First-principles data

With r2SCAN ΔSCF on r2SCAN+rVV10 geometries, we obtain for an O atom (in C9H21O6Ti; bonded to 2 O) of the adsorbed product of the step O-Ti(OiPr)3* + O3 → O-Ti(OiPr)2(OCMe2-OOOH)* (earlier: Ti(OiPr)4 binds at O-H and loses OiPr as iPrOH) on hydroxylated anatase TiO$_2$(001) slab with 4.7 terminally bound OH per nm² of surface (coverage 0.78 per nm²) (remark: its lab check passed, but had no case like this; the real surface's full reconstruction is left out; the product may have lower forms; less sure, as electrons probably drifted into a level that the hole pulls down) a binding energy E$_b$ of the oxygen 1s level with respect to the vacuum level of the surface without adsorbates (calibrated to one measured line) of 539.79 eV, a ΔE$_B$(O 1s) relative to the substrate line of 4.14 eV and a final-state term of ΔE$_B$(O 1s) relative to the substrate peak of 1.38 eV.